First-principles data

Calculations on CeSrK₂Te₄ (P2/m, no. 10) with r2SCAN+rVV10 yield an electron DOS effective mass of 27 m₀, a conduction band effective density of states Nc at 300 K of 3.6e+21 cm⁻³, a spacing of the two lowest CBs of 0.00 eV, a hole effective mass mp* of 1.1 m₀, a density of states effective mass of holes of 1.8 m₀ and a valence-band effective DOS at 300 K of 5.8e+19 cm⁻³.
Calculations on MnLaSbO₆ (P312, no. 149) with r2SCAN+U yield an energy offset ΔE to the next same-spin valence band of 0.03 eV.